Simulation summary

PbSnSSe (space group R3m), (11-20) surface, 4.2 Å film
functional: MS1
remark: doubtful: it includes the strain energy of another functional's geometry
γ<sub>surf</sub>: 0.14 J/m²

PdNi<sub>5</sub> intermetallic (space group P-3m1, trigonal), (10-10) surface, film thickness 4.4 Å
functional: LDA
remark: doubtful: it includes the strain energy of another functional's geometry
γ<sub>surf</sub>: 2.58 J/m²

CaYPt2 (space group Fm-3m), (110) surface, 12.1 Å film
functional: r2SCAN
γ<sub>surf</sub>: 1.02 J/m²

SnS (space group P4/nmm), (100) surface, 10.4 Å film
functional: PBEsol
γ<sub>surf</sub>: 0.35 J/m²

InSn<sub>2</sub>Se<sub>4</sub> (indium tin selenide) (space group I-42d, tetragonal), (1 1 0) surface, film thickness 10.4 Å
functional: PBEsol
γ<sub>surf</sub>: 0.41 J/m²

TiCo<sub>6</sub>Al<sub>5</sub> intermetallic (space group Cmmm, orthorhombic), (0 1 0) surface, film thickness 12.0 Å
functional: HSE06
remark: doubtful: it includes the strain energy of another functional's geometry
γ<sub>surf</sub>: 2.13 J/m²

NaHoS<sub>2</sub> (sodium holmium sulfide) (space group R-3m, rhombohedral), (10-10) surface, film thickness 4.5 Å
functional: PET-OMat-S (machine-learned potential)
remark: not the ground state
γ<sub>surf</sub>: 0.75 J/m²

CsTl<sub>2</sub>NbTe<sub>4</sub> (cesium thallium niobium telluride) (space group I-42m, tetragonal), (0 0 1) surface, film thickness 13.5 Å
functional: r2SCAN
γ<sub>surf</sub>: 0.11 J/m²

NbRh2Al (space group P4/mmm), (110) surface, 4.1 Å film
functional: LDA
remark: doubtful: it includes the strain energy of another functional's geometry
γ<sub>surf</sub>: 2.65 J/m²

CaRuRhAs<sub>2</sub> (calcium ruthenium rhodium arsenide) (space group I-4m2, tetragonal), (1 0 0) surface, film thickness 6.1 Å
functional: PBEsol
γ<sub>surf</sub>: 1.40 J/m²

In<sub>3</sub>Sb<sub>2</sub> (indium antimonide) (space group P-3m1, trigonal), (10-10) surface, film thickness 8.5 Å
functional: PBEsol
γ<sub>surf</sub>: 0.45 J/m²

ScMoO<sub>2</sub> (scandium molybdenum oxide) (space group R-3m, rhombohedral), (11-20) surface, film thickness 9.1 Å
functional: PBEsol
remark: doubtful: the cell isn't fully relaxed
γ<sub>surf</sub>: 0.61 J/m²

Hf<sub>3</sub>ZrRh<sub>2</sub> intermetallic (space group P4/mmm, tetragonal), (1 1 0) surface, film thickness 9.2 Å
functional: r2SCAN
γ<sub>surf</sub>: 1.69 J/m²

ScRhPtIn intermetallic (space group I-4m2, tetragonal), (1 0 0) surface, film thickness 12.8 Å
functional: r2SCAN
γ<sub>surf</sub>: 1.57 J/m²

Rb<sub>3</sub>Na<sub>2</sub>AuSb<sub>2</sub> (rubidium sodium gold antimonide) (space group R-3m, rhombohedral), (10-10) surface, film thickness 8.3 Å
functional: HSE06
remark: doubtful: it includes the strain energy of another functional's geometry
γ<sub>surf</sub>: 0.45 J/m²

LaInO3 (space group P21/m), (010) surface, 8.2 Å film
functional: rVV10
remark: doubtful: it includes the strain energy of another functional's geometry
γ<sub>surf</sub>: 1.03 J/m²